Relaxed structures from a DFT study of these cases:
- a Ga vacancy with added H near the interface of amorphous SiO2 on β-Ga2O3(-201)
- a Ga vacancy near the interface of amorphous SiO2 on β-Ga2O3(-201)

They can include metastable forms and reference structures, such as a clean host or a free molecule. Learned potentials proposed many of the starting structures, and made any amorphous part.

A periodic cell (Ga59HO156Si33), relaxed in r2SCAN:
249
Lattice="10.5862 0 0 0.3246 10.5813 0 0 0 27.0751" pbc="T T T"
Ga 4.105 6.841 0.315
Ga 8.002 0.592 0.389
Ga 10.267 2.893 0.654
Ga 1.764 4.766 0.7
O 9.788 1.109 0.855
O 3.52 5.167 0.85
O 5.83 7.17 0.919
O 8.057 9.392 0.909
O 1.433 3.029 1.121
O 8.975 6.541 1.076
O 2.077 0.33 1.23
Ga 6.386 8.835 1.338
O 10.772 8.886 1.281
O 6.949 1.636 1.432
O 3.041 7.998 1.398
O 4.124 2.377 1.485
O 6.301 4.474 1.477
O 5.144 10.106 1.536
O 9.077 3.861 1.595
O 0.843 5.975 1.708
Ga 4.562 4.087 2.227
Ga 0.159 0.074 2.291
Ga 7.448 3.234 2.325
Ga 6.591 6.102 2.349
Ga 9.046 8.448 2.283
Ga 5.32 1.209 2.354
Ga 2.479 2.091 2.409
Ga 3.534 9.601 2.429
Ga 1.491 7.54 2.451
Ga 9.702 5.457 2.56
O 7.211 7.99 2.993
O 0.796 1.522 3.32
O 1.721 9.309 3.344
O 9.531 10.047 3.275
O 2.986 3.675 3.406
O 5.089 5.672 3.411
O 10.055 7.28 3.435
O 3.495 0.736 3.464
O 5.783 2.866 3.472
O 7.96 5.303 3.473
O 6.367 0.09 3.658
O 8.537 2.273 3.671
O 4.545 8.53 3.696
O 0.142 4.376 3.756
O 2.335 6.529 3.81
Ga 8.038 0.598 4.178
Ga 10.236 2.675 4.213
Ga 1.858 4.811 4.257
Ga 4.058 6.863 4.295
Ga 6.204 9.031 4.277
Ga 1.562 9.408 5.238
Ga 3.408 0.928 5.304
Ga 5.582 3.074 5.277
Ga 7.773 5.197 5.317
Ga 9.954 7.306 5.303
O 5.089 1.394 5.885
O 7.27 3.527 5.889
O 9.457 5.644 5.91
O 1.046 7.762 5.872
O 3.234 9.83 5.873
O 0.057 0.034 5.987
O 2.249 2.143 6.047
O 8.726 8.488 6.003
O 7.885 0.696 6.062
O 10.082 2.798 6.081
O 4.424 4.253 6.083
O 1.691 4.921 6.119
O 6.582 6.39 6.055
O 3.869 7.024 6.142
O 6.023 9.14 6.106
Ga 9.415 10.027 7.014
Ga 6.096 0.346 7.106
Ga 0.699 1.556 7.063
Ga 8.296 2.443 7.104
Ga 2.886 3.66 7.118
Ga 10.495 4.544 7.125
Ga 5.044 5.767 7.134
Ga 2.088 6.657 7.124
Ga 7.217 7.879 7.113
Ga 4.25 8.784 7.144
O 9.496 1.19 8.096
O 1.116 3.294 8.116
O 0.524 6.087 8.124
O 2.702 8.193 8.139
O 7.62 9.652 8.068
O 6.766 1.827 8.215
O 8.929 3.949 8.155
O 3.292 5.417 8.174
O 5.471 7.542 8.152
O 10.413 8.945 8.229
O 4.896 10.327 8.173
O 1.708 0.472 8.283
O 3.915 2.58 8.343
O 6.074 4.699 8.337
O 8.219 6.821 8.392
Ga 1.508 9.386 8.85
Ga 9.947 7.277 8.879
Ga 3.367 0.926 8.954
Ga 5.578 3.045 8.979
Ga 7.754 5.118 8.97
Ga 9.376 1.303 9.95
Ga 7.475 9.834 9.871
Ga 1.004 3.405 9.982
Ga 3.158 5.53 10.05
Ga 5.267 7.662 9.999
O 9.163 10.194 10.438
O 0.461 1.749 10.531
O 2.678 3.84 10.568
O 4.862 5.992 10.609
O 6.986 8.156 10.567
O 10.383 4.584 10.708
O 9.85 7.432 10.696
H 7.693 7.498 10.699
O 1.35 9.447 10.677
O 3.182 1.076 10.775
O 5.496 3.137 10.83
O 7.526 4.97 10.788
O 2.003 6.737 10.809
O 4.202 8.884 10.784
O 6.191 0.138 11.165
O 8.329 2.252 11.209
Ga 10.254 9.098 11.588
Ga 0.347 6.161 11.716
Ga 8.875 4.076 11.778
Ga 2.62 8.323 11.775
Ga 1.452 0.695 11.885
Ga 5.873 4.922 11.871
Ga 3.567 2.791 11.966
Ga 4.519 10.434 12.047
Ga 6.396 1.995 12.095
O 10.353 0.155 12.595
O 2.835 9.968 12.734
O 4.715 1.534 12.805
O 4.222 4.394 12.799
O 9.259 5.644 12.781
O 0.66 7.864 12.818
Ga 7.203 9.898 12.842
O 1.937 2.29 12.883
Ga 9.125 1.387 12.985
O 1.413 5.104 12.956
O 7.859 7.856 13.04
O 8.833 9.016 13.017
O 6.45 6.251 13.144
O 3.589 7.246 13.06
O 6.859 3.617 13.16
O 9.705 3.066 13.263
O 5.57 9.354 13.324
O 7.417 0.963 13.402
Ga 3.069 5.593 13.542
Ga 0.832 3.51 13.711
Ga 5.284 7.588 13.707
Si 8.308 6.392 13.881
Si 0.301 7.883 14.434
Si 6.921 3.912 14.803
O 9.447 7.235 14.804
O 0.692 9.36 14.949
O 7.82 5.254 14.993
O 1.379 6.858 15.07
O 0.725 4.125 15.432
O 5.441 4.071 15.49
O 5.006 7.256 15.452
O 9.242 0.533 15.564
O 7.588 2.634 15.554
O 3.072 5.259 15.592
Si 1.395 5.488 15.917
Si 0.425 10.485 16.066
O 1.151 1.145 16.252
Si 8.079 1.349 16.381
O 3.165 2.896 16.39
Si 4.112 4.199 16.376
Si 4.931 8.102 16.779
O 3.969 9.433 16.789
O 6.85 0.435 16.917
O 6.458 8.547 17.156
Si 2.088 2.048 17.255
O 0.893 5.861 17.382
O 0.426 9.638 17.435
O 8.905 1.775 17.7
O 4.404 4.678 17.902
O 4.279 7.251 18.016
Si 6.773 9.872 18.019
O 3.054 1.123 18.141
O 8.065 4.176 18.195
Si 3.823 10.175 18.239
O 1.251 2.947 18.324
O 9.129 6.458 18.741
Si 4.845 5.974 18.81
O 6.451 6.153 18.82
Si 10.749 6.283 18.761
O 5.362 10.179 18.822
Si 8.428 2.756 18.868
Si 0.986 9.251 18.903
O 8.009 9.606 19.042
Si 7.88 5.497 19.114
O 2.576 9.512 19.066
O 0.771 7.688 19.229
O 7.066 2.202 19.567
Si 0.6 3.467 19.727
O 0.536 5.085 19.769
O 9.686 2.869 19.873
O 10.58 10.116 19.867
O 4.275 5.938 20.326
Si 9.026 9.839 20.289
O 7.879 5.005 20.656
O 8.141 0.495 21.145
Si 6.95 1.568 21.066
O 1.391 3.057 21.054
O 5.51 0.868 21.3
O 9.1 8.58 21.313
O 3.318 10.285 21.723
Si 4.371 5.614 21.93
Si 7.28 4.375 22.026
O 3.549 2.308 22.142
O 7.304 2.758 22.095
Si 4.139 0.824 22.16
O 5.715 4.75 22.161
Si 2.336 3.341 22.326
O 3.017 4.807 22.332
O 0.885 8.79 22.545
Si 9.822 8.666 22.769
Si 2.162 9.786 22.815
O 4.494 6.895 22.922
O 8.251 4.93 23.184
O 1.179 0.594 23.285
O 9.285 10.015 23.511
O 9.31 7.357 23.579
O 4.529 0.542 23.705
O 1.486 3.096 23.715
O 3.055 9.207 24.029
Si 8.257 6.235 24.138
O 6.718 6.652 24.258
Si 0.932 1.724 24.389
Si 5.209 7.198 24.379
O 5.526 8.78 24.636
Si 4.398 9.908 24.648
O 9.941 1.611 24.757
Si 9.007 0.254 24.902
O 8.705 5.816 25.619
O 4.274 6.698 25.586
O 7.687 0.733 25.671
O 1.686 1.417 25.808
O 9.933 9.705 25.924
O 4.09 10.462 26.139
O 0.232 7.227 26.32
O 1.81 9.366 26.342
Si 2.265 0.162 26.674
O 10.705 4.635 26.722
Si 0.376 8.778 26.704
Si 9.781 6.042 26.777

A periodic cell (Ga59HO156Si33, charge +1, net moment 1 μB), relaxed in r2SCAN:
249
Lattice="10.5862 0 0 0.3246 10.5813 0 0 0 27.0751" pbc="T T T"
Ga 4.121 6.846 0.3
Ga 8.016 0.6 0.371
Ga 10.29 2.9 0.624
Ga 1.782 4.778 0.683
O 9.8 1.122 0.846
O 3.54 5.171 0.858
O 5.845 7.179 0.907
O 8.072 9.404 0.905
O 1.457 3.038 1.114
O 8.986 6.544 1.063
O 2.089 0.344 1.223
Ga 6.399 8.844 1.312
O 10.785 8.888 1.271
O 6.956 1.646 1.415
O 3.058 8.007 1.38
O 4.148 2.395 1.506
O 6.314 4.489 1.47
O 5.161 10.121 1.522
O 9.101 3.868 1.573
O 0.864 5.985 1.694
Ga 4.58 4.145 2.243
Ga 0.17 0.081 2.272
Ga 7.471 3.246 2.288
Ga 6.624 6.123 2.333
Ga 9.063 8.457 2.269
Ga 5.36 1.192 2.37
Ga 2.459 2.096 2.417
Ga 1.506 7.553 2.433
Ga 3.548 9.606 2.403
Ga 9.722 5.469 2.54
O 7.229 7.998 2.979
O 0.799 1.531 3.316
O 1.744 9.325 3.325
O 9.55 10.056 3.261
O 3.518 0.765 3.441
O 5.772 2.872 3.448
O 3.012 3.679 3.395
O 5.119 5.693 3.41
O 10.079 7.291 3.415
O 7.981 5.315 3.456
O 8.538 2.291 3.648
O 6.388 0.095 3.651
O 0.165 4.388 3.733
O 4.561 8.547 3.678
O 2.363 6.541 3.79
Ga 8.063 0.608 4.158
Ga 10.235 2.699 4.191
Ga 1.875 4.829 4.236
Ga 4.079 6.886 4.292
Ga 6.226 9.031 4.263
Ga 1.585 9.427 5.217
Ga 3.425 0.943 5.29
Ga 5.595 3.095 5.262
Ga 7.788 5.226 5.3
Ga 9.976 7.324 5.282
O 5.105 1.415 5.862
O 7.284 3.552 5.861
O 9.474 5.664 5.891
O 1.068 7.782 5.851
O 3.255 9.848 5.858
O 0.076 0.055 5.96
O 7.903 0.72 6.031
O 2.268 2.166 6.023
O 6.599 6.411 6.048
O 8.745 8.502 5.972
O 10.091 2.833 6.059
O 4.455 4.278 6.077
O 1.715 4.943 6.095
O 3.899 7.045 6.138
O 6.034 9.152 6.086
Ga 0.707 1.584 7.029
Ga 9.43 10.046 6.979
Ga 6.121 0.363 7.067
Ga 8.311 2.481 7.078
Ga 2.905 3.686 7.09
Ga 10.503 4.572 7.111
Ga 5.076 5.795 7.142
Ga 2.107 6.676 7.101
Ga 7.236 7.899 7.101
Ga 4.281 8.795 7.143
O 9.514 1.225 8.049
O 7.65 9.671 8.008
O 1.134 3.324 8.091
O 3.322 5.433 8.149
O 0.544 6.107 8.098
O 2.716 8.214 8.115
O 4.915 10.354 8.144
O 6.79 1.85 8.174
O 8.936 3.984 8.16
O 5.507 7.576 8.179
O 10.424 8.972 8.212
O 1.716 0.504 8.253
O 3.932 2.608 8.326
O 6.105 4.729 8.355
O 8.232 6.854 8.392
Ga 1.525 9.413 8.798
Ga 3.38 0.949 8.904
Ga 5.607 3.056 8.942
Ga 9.96 7.296 8.858
Ga 7.777 5.169 9.008
Ga 7.462 9.812 9.801
Ga 9.352 1.354 9.887
Ga 1.02 3.444 9.948
Ga 3.227 5.544 10.011
Ga 5.396 7.733 10.063
O 9.151 10.252 10.385
O 0.443 1.794 10.489
O 2.697 3.864 10.552
O 4.901 6.043 10.606
O 1.393 9.489 10.645
O 3.147 1.092 10.734
O 10.396 4.598 10.719
O 9.996 7.435 10.664
O 4.155 8.912 10.744
O 5.512 3.162 10.799
O 7.56 5.005 10.845
O 2.05 6.722 10.768
O 6.978 8.323 10.752
O 6.101 0.263 10.986
O 8.333 2.287 11.173
Ga 10.281 9.151 11.511
Ga 0.421 6.164 11.682
Ga 2.606 8.302 11.692
Ga 1.428 0.767 11.813
Ga 8.903 4.074 11.79
Ga 5.87 4.872 11.777
Ga 4.572 10.492 11.908
Ga 6.404 1.942 12.043
Ga 3.563 2.833 11.962
H 8.521 7.905 12.253
Ga 7.205 9.682 12.481
O 10.39 0.155 12.566
O 8.778 8.759 12.642
O 2.857 10.01 12.653
O 4.699 1.566 12.764
O 4.241 4.434 12.781
O 0.708 7.878 12.804
Ga 9.097 1.343 12.903
O 1.937 2.305 12.865
O 1.435 5.089 12.94
O 9.346 5.624 12.873
O 6.85 3.587 13.149
O 3.454 7.304 13.087
O 7.426 0.748 13.203
O 6.092 6.29 13.221
O 5.58 9.395 13.213
O 9.691 3.019 13.256
Ga 3.074 5.599 13.552
O 7.267 7.094 13.594
Ga 0.814 3.507 13.7
Ga 5.046 7.795 13.817
Si 8.563 6.184 14.168
Si 0.418 7.9 14.418
Si 6.901 3.755 14.801
O 9.528 7.294 14.856
O 0.79 9.372 14.934
O 7.898 5.027 15.076
O 1.434 6.834 15.07
O 0.683 4.151 15.41
O 7.522 2.422 15.466
O 5.447 3.995 15.504
O 4.839 7.294 15.502
O 9.219 0.389 15.605
O 3.079 5.193 15.589
Si 1.416 5.467 15.934
Si 0.435 10.436 16.098
O 1.125 1.119 16.301
Si 8.05 1.216 16.393
O 3.15 2.835 16.398
Si 4.11 4.128 16.387
Si 4.835 8.084 16.868
O 3.896 9.425 16.876
O 6.816 0.344 16.966
O 6.376 8.482 17.215
Si 2.071 2.019 17.296
O 0.894 5.859 17.384
O 0.456 9.543 17.434
O 8.877 1.743 17.671
O 4.392 4.623 17.905
O 4.199 7.19 18.069
Si 6.725 9.801 18.078
O 3.024 1.116 18.218
O 8.046 4.138 18.181
O 1.236 2.955 18.326
Si 3.781 10.165 18.331
O 9.103 6.425 18.704
Si 4.82 5.915 18.829
O 6.424 6.111 18.793
Si 10.724 6.258 18.766
Si 8.411 2.718 18.852
Si 0.96 9.209 18.936
O 5.325 10.136 18.888
Si 7.856 5.463 19.098
O 2.538 9.496 19.149
O 7.965 9.523 19.082
O 0.743 7.65 19.268
O 7.057 2.161 19.557
Si 0.576 3.445 19.737
O 0.492 5.059 19.772
O 9.67 2.824 19.857
O 10.531 10.092 19.85
O 4.275 5.868 20.346
Si 8.993 9.794 20.311
O 7.852 4.986 20.642
Si 6.94 1.55 21.066
O 1.377 3.049 21.06
O 8.108 0.454 21.156
O 5.49 0.876 21.297
O 9.1 8.541 21.333
O 3.315 10.282 21.733
Si 7.278 4.356 22.026
Si 4.37 5.583 21.957
O 7.317 2.74 22.084
Si 4.132 0.823 22.171
O 3.53 2.302 22.166
O 5.713 4.718 22.195
Si 2.318 3.336 22.338
O 3.004 4.798 22.36
O 0.891 8.778 22.549
Si 9.832 8.644 22.782
Si 2.164 9.775 22.825
O 4.503 6.882 22.923
O 8.259 4.923 23.169
O 1.177 0.579 23.303
O 9.288 9.998 23.51
O 9.329 7.34 23.602
O 4.544 0.528 23.707
O 1.458 3.095 23.719
O 3.063 9.196 24.035
Si 8.265 6.217 24.135
O 6.73 6.647 24.259
Si 0.916 1.721 24.39
Si 5.218 7.185 24.379
O 5.526 8.766 24.663
Si 4.405 9.9 24.651
O 9.924 1.609 24.754
Si 8.997 0.248 24.891
O 8.707 5.784 25.616
O 4.28 6.67 25.581
O 7.675 0.726 25.66
O 1.667 1.427 25.816
O 9.928 9.713 25.928
O 4.087 10.476 26.136
O 0.231 7.229 26.305
O 1.81 9.37 26.337
Si 2.259 0.168 26.662
O 0.143 4.638 26.709
Si 0.375 8.779 26.691
Si 9.789 6.038 26.76

A periodic cell (Ga59HO156Si33, charge -1, net moment 1 μB), relaxed in r2SCAN:
249
Lattice="10.5862 0 0 0.3246 10.5813 0 0 0 27.0751" pbc="T T T"
Ga 4.112 6.853 0.309
Ga 8.006 0.597 0.385
Ga 10.276 2.892 0.652
Ga 1.775 4.768 0.691
O 9.798 1.107 0.833
O 3.531 5.17 0.819
O 5.84 7.181 0.9
O 8.059 9.396 0.893
O 1.447 3.025 1.097
O 8.978 6.542 1.054
O 2.081 0.326 1.218
Ga 6.388 8.845 1.347
O 10.776 8.886 1.263
O 6.948 1.647 1.408
O 6.308 4.477 1.45
O 3.044 8.009 1.379
O 4.13 2.378 1.467
O 5.144 10.116 1.521
O 9.078 3.87 1.565
O 0.844 5.99 1.672
Ga 4.572 4.09 2.21
Ga 0.17 0.075 2.282
Ga 5.326 1.214 2.348
Ga 7.453 3.242 2.312
Ga 6.6 6.104 2.326
Ga 9.05 8.456 2.272
Ga 2.489 2.095 2.4
Ga 1.495 7.545 2.441
Ga 3.543 9.606 2.431
Ga 9.705 5.466 2.546
O 7.222 7.992 2.977
O 0.802 1.532 3.295
O 1.728 9.316 3.327
O 9.538 10.054 3.251
O 2.993 3.685 3.377
O 7.963 5.303 3.447
O 5.093 5.676 3.377
O 10.063 7.285 3.409
O 3.502 0.744 3.455
O 5.79 2.872 3.453
O 6.384 0.083 3.622
O 8.551 2.269 3.633
O 0.16 4.373 3.707
O 4.568 8.524 3.666
O 2.354 6.524 3.771
Ga 8.047 0.602 4.168
Ga 10.241 2.683 4.197
Ga 1.866 4.815 4.239
Ga 4.073 6.864 4.284
Ga 6.22 9.033 4.277
Ga 1.563 9.425 5.233
Ga 3.416 0.936 5.306
Ga 5.587 3.087 5.266
Ga 7.772 5.225 5.302
Ga 9.949 7.327 5.288
O 7.284 3.543 5.845
O 1.053 7.764 5.822
O 3.243 9.832 5.844
O 5.105 1.401 5.856
O 9.47 5.649 5.86
O 0.052 0.057 5.952
O 7.888 0.714 6.034
O 2.25 2.16 6.025
O 6.576 6.421 6.01
O 8.715 8.511 5.955
O 10.085 2.825 6.052
O 4.434 4.272 6.06
O 1.691 4.927 6.087
O 3.869 7.033 6.115
O 6.02 9.16 6.089
Ga 0.693 1.579 7.049
Ga 9.402 10.045 7.003
Ga 6.105 0.356 7.108
Ga 8.297 2.476 7.081
Ga 2.887 3.681 7.103
Ga 10.49 4.561 7.109
Ga 5.053 5.795 7.131
Ga 2.089 6.668 7.09
Ga 7.209 7.903 7.111
Ga 4.256 8.791 7.148
O 9.501 1.225 8.047
O 7.63 9.663 8.044
O 1.103 3.315 8.105
O 8.928 3.978 8.143
O 3.288 5.422 8.128
O 0.532 6.095 8.087
O 5.472 7.55 8.13
O 2.689 8.204 8.095
O 4.883 10.356 8.131
O 1.711 0.486 8.245
O 6.775 1.859 8.164
O 10.432 8.946 8.164
O 3.924 2.598 8.309
O 6.103 4.713 8.306
O 8.251 6.815 8.313
Ga 9.95 7.291 8.844
Ga 1.512 9.4 8.821
Ga 3.364 0.948 8.929
Ga 5.591 3.059 8.938
Ga 7.765 5.163 8.991
Ga 9.347 1.335 9.901
Ga 7.493 9.695 9.897
Ga 0.956 3.437 9.986
Ga 3.15 5.541 10.002
Ga 5.36 7.688 10.04
O 9.202 10.212 10.322
O 0.437 1.765 10.503
O 2.648 3.853 10.528
O 4.855 5.979 10.513
O 10 7.439 10.637
O 7.014 8.105 10.598
O 1.388 9.487 10.643
O 3.173 1.103 10.743
O 4.177 8.902 10.713
O 5.501 3.104 10.788
O 10.348 4.604 10.78
O 7.512 4.941 10.792
O 2.041 6.741 10.808
O 6.198 0.152 11.119
O 8.333 2.257 11.205
Ga 10.294 9.149 11.51
Ga 5.81 4.849 11.722
Ga 0.385 6.196 11.705
Ga 2.666 8.334 11.758
Ga 1.452 0.691 11.853
Ga 3.544 2.749 11.917
Ga 8.821 4.152 11.881
H 8.384 7.946 12.044
Ga 4.553 10.415 11.995
Ga 6.409 1.906 12.068
O 8.722 8.736 12.512
O 10.361 0.153 12.583
O 4.174 4.339 12.734
O 2.856 9.994 12.703
O 4.713 1.524 12.776
O 0.705 7.892 12.818
Ga 7.229 9.742 12.77
Ga 9.119 1.405 12.869
O 1.915 2.293 12.855
O 9.168 5.793 12.855
O 1.406 5.138 12.968
O 6.919 3.528 13.144
O 3.589 7.296 13.068
O 5.985 5.987 13.194
O 9.694 3.083 13.274
O 5.562 9.339 13.261
O 7.477 0.804 13.35
Ga 3.11 5.62 13.461
Ga 0.836 3.525 13.688
Ga 5.316 7.604 13.831
O 7.273 7.475 14.099
Si 8.458 6.378 14.217
Si 0.477 7.904 14.44
Si 6.956 3.806 14.781
O 9.641 7.278 14.93
O 0.833 9.388 14.948
O 7.923 5.083 15.072
O 1.537 6.869 15.081
O 0.729 4.15 15.415
O 7.586 2.499 15.525
O 5.484 3.981 15.489
O 4.755 7.282 15.518
O 9.25 0.402 15.642
O 3.112 5.165 15.575
Si 1.469 5.479 15.902
Si 0.473 10.449 16.097
O 1.153 1.14 16.315
Si 8.079 1.251 16.394
O 3.212 2.826 16.445
Si 4.153 4.137 16.364
Si 4.808 8.101 16.843
O 3.88 9.454 16.897
O 6.832 0.376 16.957
O 6.353 8.516 17.191
Si 2.097 2.035 17.307
O 0.937 5.865 17.367
O 0.501 9.567 17.445
O 8.886 1.735 17.712
O 4.443 4.655 17.884
Si 6.726 9.824 18.049
O 4.212 7.237 18.103
O 8.048 4.153 18.185
O 3.003 1.124 18.275
O 1.245 2.971 18.333
Si 3.788 10.178 18.351
Si 10.754 6.266 18.73
O 9.129 6.433 18.688
Si 4.844 5.944 18.81
O 6.449 6.155 18.803
Si 8.413 2.736 18.858
Si 0.987 9.214 18.939
O 5.343 10.173 18.89
Si 7.875 5.486 19.087
O 7.968 9.534 19.063
O 2.561 9.492 19.19
O 0.758 7.655 19.262
O 7.051 2.198 19.573
Si 0.579 3.467 19.731
O 0.508 5.08 19.762
O 9.669 2.858 19.869
O 10.545 10.089 19.855
O 4.301 5.86 20.336
Si 8.999 9.803 20.285
O 7.867 5.011 20.639
O 8.128 0.471 21.133
Si 6.958 1.565 21.07
O 1.364 3.073 21.07
O 5.519 0.878 21.334
O 9.091 8.558 21.325
O 3.334 10.286 21.729
Si 4.389 5.583 21.941
Si 7.299 4.371 22.017
O 3.538 2.314 22.119
O 7.346 2.753 22.09
Si 4.138 0.836 22.171
O 5.731 4.717 22.195
Si 2.327 3.345 22.329
O 3.022 4.803 22.356
O 0.892 8.792 22.533
Si 9.83 8.666 22.769
Si 2.169 9.784 22.81
O 4.517 6.882 22.908
O 8.276 4.941 23.163
O 1.186 0.594 23.275
O 9.296 10.022 23.499
O 9.332 7.361 23.592
O 4.501 0.572 23.726
O 1.49 3.093 23.722
O 3.06 9.198 24.02
Si 8.277 6.233 24.134
O 6.739 6.656 24.251
Si 0.945 1.716 24.391
Si 5.229 7.205 24.363
O 5.545 8.795 24.578
Si 4.401 9.904 24.64
O 9.956 1.603 24.76
Si 9.013 0.251 24.898
O 8.718 5.798 25.609
O 4.293 6.728 25.575
O 7.693 0.736 25.66
O 1.716 1.404 25.794
O 9.929 9.692 25.908
O 4.1 10.425 26.142
O 0.235 7.224 26.297
O 1.806 9.365 26.321
Si 2.275 0.147 26.67
O 10.72 4.63 26.703
Si 0.376 8.772 26.692
Si 9.796 6.034 26.769
